Computed values

formula; space group; system; observed; functional; remark; result
1T-ZrSe2; P-3m1; -; -; SCAN; doubtful: it includes the strain energy of another functional's geometry; ΔHf -1.55 eV/atom
rock-salt SnTe; Fm-3m; -; longitudinal speed of sound 3.23 km/s (298 K), transverse speed of sound 1838 m/s, or 1.838 km/s, Debye temperature 132 K (cubic); LDA; -; "longitudinal wave velocity of the polycrystalline aggregate 3.788 km s⁻¹; vt (polycrystal) 2.224 km s⁻¹; elastic Debye temperature θD 234.0 K"
monoclinic Cr3Se4; C2/m; fixed Ni3Se4 cell; -; PBEsol; -; "DOS within ~0.2 eV of EF 0.649 states/eV per atom; spin polarization near the Fermi level -13.17 %; largest atomic spin magnetic moment 2.396 μ_B"
monoclinic HfO2; -; -2.25% biaxial strain parallel to (001); -; MACE-MPA-0 (machine-learned potential); -; "E_strained − E_unstrained 14.68 meV atom⁻¹; avg. in-plane stress (+ = tension) -8.995 GPa"